Computed values

AlCuPt (Ama2) was studied in r²SCAN, where its calculated Eg equals 0.00 eV.

Within HSE06, Ru3Ir (P63/mmc) is found to have a calculated Eg of 0.00 eV.

bismite (Bi2O3) (+1.6% equibiaxial strain in (001)) was studied in GW (G₀W₀@PBEsol), where its calculated Eg equals 3.10 eV. When unstrained Bi2O3 (α, monoclinic, P21/c) is measured, the band gap is 2.85 eV.

Within r²SCAN, BaSiF6 (R-3m) is found to have a calculated Eg of 8.78 eV.

CuNiCaSi (P6_3mc) was studied in HSE06, where its calculated Eg equals 0.00 eV.

LaIrCo2 (R-3m) (on the lattice of LaFeCo2) was studied in HSE06, where its calculated Eg equals 0.00 eV.

CsNbO3 (R3m) was studied in r2SCAN+D3(BJ), where its calculated Eg equals 3.53 eV.

ScRbO2 (P6_3/mmc) was studied in CAM-B3LYP, where its calculated Eg equals 8.26 eV.

Within HSE06, AuSrBa2 (Amm2) is found to have a calculated Eg of 0.00 eV.

Within r2SCAN+D3(BJ)-ATM, BiCs2OF5 (I4mm) (constrained to the Cs2VOF5 lattice) is found to have a calculated Eg of 2.23 eV.

Within r²SCAN, Hg2Cd2SeSTe2 (Pm) (remark: doubtful: the gap is so narrow that the bands may be crossed or inverted) is found to have a calculated Eg of 0.12 eV.

Within HSE06, Zn2MgSrF8 (Cmmm) is found to have a calculated Eg of 7.28 eV.

Within HISS, Ni2C (P-62m) (constrained to the Ni2B lattice) is found to have a calculated Eg of 0.00 eV.

WMo3 (Immm) was studied in HSE03, where its calculated Eg equals 0.00 eV.

Al2BaO4 (Ama2) was studied in revPBE0, where its calculated Eg equals 6.48 eV. Measurements on Al2BaO4 (P63) find a band gap of 5.8 eV (approximate).

Within PBEsol, FeSc3O (Pm-3m) is found to have a calculated Eg of 0.00 eV.